Q: What does r2SCAN+rVV10 give for a surface Cu atom (bonded to 2 O; 1.1 Å below the adsorbate-free surface's top heavy atom; one of 2 alike) beside reacted AlMe3 (split into CH3Al (on O), CH3 (on O) and CH3CuO (with CuO from the slab, with no bond to the surface)) on pristine Cu2O(111) (θ = 0.81 nm⁻²) (remark: another termination may be more stable; the surface is metastable, as it has a lower form; includes a rearrangement of the slab; other products may be lower)?
A: The shortest Cu–O bond length is 1.87 Å and the maximum bond distance r_max(Cu–O) is 1.91 Å.